Simulation summary

| formula | case | functional | remark | initial-state O 1s binding energy relative to the average for oxygen in the defect-free film [eV] | initial-state oxygen 1s core-electron binding energy minus that of the same atom without the defect [eV] |
|---|---|---|---|---|---|
| InGaZnO$_{4}$ (amorphous, quench rate = 270 K/ps) | O atom (bonded to 1 In, 1 Ga and 1 Zn; to 1 In, 1 Ga and 2 Zn without the defect; 1.70 Å from the defect) at interstitial H (charge +1; as a hydroxyl; nearest metals Zn at 2.3 Å, In at 2.6 Å, Ga at 2.6 Å, Zn at 2.7 Å and In at 3.0 Å) | DFT (r2SCAN) | not checked against measurements; a learned potential made the glass; without the cell's charged background, about 0.2 eV higher per unit of positive charge; with the core hole its sign may differ | 0.06 | -0.50 |